NiAs-type MoN (P63/mmc)
functional: DFT (LDA)
density: 9.490 g/cm³
mean distance to the nearest neighbour: 2.136 Å
lattice constant a: 2.875 Å
lattice constant c: 5.377 Å
mean distance from the Mo site to its 6 nearest neighbours: 2.136 Å
lab value: MoN (hexagonal): density = 9.2 g/cm³ (298 K)

GaAlO3 (Pnma)
functional: DFT-PBEsol
density: 5.424 g/cm³
mean distance to the nearest neighbour: 1.893 Å
lattice constant a: 4.965 Å
lattice constant b: 7.336 Å
lattice constant c: 4.865 Å
shortest distance from Ga to another atom: 1.909 Å

tetragonal CuSn₂ZnO₄ (P4mm)
functional: rev-vdW-DF2
density: 5.368 g/cm³
mean distance to the nearest neighbour: 2.049 Å
lattice constant a: 3.861 Å
lattice constant c: 8.931 Å
mean distance from the Cu site to its 4 nearest neighbours: 1.963 Å

rhombohedral Zn₂HfSiO₆ (R3)
functional: DFT-PBEsol
density: 7.106 g/cm³
mean distance to the nearest neighbour: 1.873 Å
lattice constant a: 5.091 Å
lattice constant c: 13.53 Å
mean distance from the Hf site to its 6 nearest neighbours: 2.081 Å